Calculated properties

Task: estimate the GGA-PBEsol result for HfTiBS (R3m).
Answer: lowest optical phonon frequency at Γ (imaginary shown as negative) 198.3 1/cm, ab-plane electron-phonon resistivity at 300 K 25.34 μΩ cm, c-axis resistivity due to electron-phonon scattering at 300 K 84.18 μΩ cm, dimensionless electron–phonon coupling λel-ph 0.394 and electron MFP at 300 K 4.595 nm

Task: estimate the GGA-PBEsol result for TiAlN2 (I41/amd).
Answer: lowest optical phonon frequency at Γ (imaginary shown as negative) 239.5 1/cm, ab-plane electron-phonon resistivity at 300 K 11.45 μΩ cm, c-axis resistivity due to electron-phonon scattering at 300 K 39.73 μΩ cm, dimensionless electron–phonon coupling λel-ph 0.405 and electron MFP at 300 K 9.613 nm